When InO8Rh2ScZn2 (C2/m) is calculated with HSE06, the computed band gap E_g is 2.60 eV.

We ran r2SCAN on Cr2S3Se (P3m1) (pressure: 2 GPa) and found that its computed band gap E_g is 0.17 eV.

We ran HSEsol on SSe3Sr4 (Pmmm) and found that its computed band gap E_g is 3.04 eV.

We ran GAM on zinc-blende beryllium sulfide (F-43m) (-1% equibiaxial strain in (111)) and found that its computed band gap E_g is 3.69 eV. Experiment gives unstrained BeS (F-43m) a band gap of 5.5 eV.